Calculated properties

* GeSbTe3, As substituting for Ge in a sheet, 25% As: r2SCAN+SOC (remark: doubtful) DOS near EF (about ±0.4 eV) 0.433 states/eV per atom
* MgLiCl2Br (P2_1/m): r2SCAN+rVV10 electron effective mass 0.38 m0
* ordered Ta0.5Nb0.5C (R3m), neutral vacant niobium site, supercell size: 28 atoms: r2SCAN-L DOS near EF (about ±0.4 eV) 0.259 states/eV per atom
* MoTaN (P4/nmm), (1 1 0) surface, 10.8 Å slab: PBEsol DOS near EF (about ±0.2 eV) 0.384 states/eV per atom
* CaH4SeO6 (C2/c), neutral vacant oxygen site (next to 1 Se), relative to the pure elements, supercell of 24 atoms: LAK (remark: doubtful: it includes the strain energy of another functional's geometry) E_form 1.36 eV
* InPt2Mg (I4/mmm): r2SCAN+SOC DOS near EF (about ±0.4 eV) 0.275 states/eV per atom
* NiCuCo2P2 (P-4m2): PBEsol computed energy band gap 0.00 eV
* RuSe2 (C2/m), ruthenium-site niobium, 1 in every 12 substituted: r2SCAN+D3(BJ) length of lattice vector a 12.62 Å, unit-cell parameter b 3.572 Å, c-axis lattice parameter 5.800 Å, average distance from the impurity site to the 8 nearest atoms 2.668 Å, atomic volume change ΔΩ/Ω0 -0.284 %